| Formula | Space group | Method | Result |
|---|---|---|---|
| Hf1 Pt4 Sb4 Zr2 | I4̄2m | r²SCAN | elastic constant (C11) 184 GPa; elastic constant (C12) 97.1 GPa; elastic constant (C13) 95.8 GPa; elastic constant (C33) 182 GPa; elastic constant (C44) 58.2 GPa; elastic constant (C66) 66.4 GPa |
| lithium formate monohydrate (CH₃LiO₃) | - | r2SCAN+rVV10 and r2SCAN | elastic constant (C11) 50.0 GPa; elastic constant (C12) 13.1 GPa; elastic constant (C13) 34.4 GPa; elastic constant (C22) 25.1 GPa; elastic constant (C23) 12.6 GPa; elastic constant (C33) 52.8 GPa |
| Ga1 Hf2 Pt2 Sb1 | I4̄2d | r²SCAN | elastic constant (C11) 224 GPa; elastic constant (C12) 120 GPa; elastic constant (C13) 118 GPa; elastic constant (C33) 222 GPa; elastic constant (C44) 79.8 GPa; elastic constant (C66) 79.6 GPa |
| Ag1 Hg1 P1 S4 | Pc | r²SCAN | elastic constant (C11) 68.3 GPa; elastic constant (C12) 16.2 GPa; elastic constant (C13) 24.0 GPa; elastic constant (C22) 45.8 GPa; elastic constant (C23) 28.5 GPa; elastic constant (C33) 68.8 GPa |
| Zn4V2O9 | P21 | r²SCAN | elastic constant (C46) -1.4 GPa |
| NbO(PO₄) (niobium oxide phosphate) | Pna2₁ | r²SCAN | elastic constant (C44) 80.5 GPa; elastic constant (C55) 46.0 GPa; elastic constant (C66) 35.9 GPa |
| As1 Ga3 O7 | R3m | r²SCAN | elastic constant (C11) 234 GPa; elastic constant (C12) 105 GPa; elastic constant (C13) 127 GPa; elastic constant (C33) 272 GPa; elastic constant (C44) 70.8 GPa; elastic constant (C14) -4.8 GPa |
| Ga1 In1 Mg1 Se4 | I4̄ | r2SCAN+rVV10 and r2SCAN | elastic constant (C16) 2.6 GPa |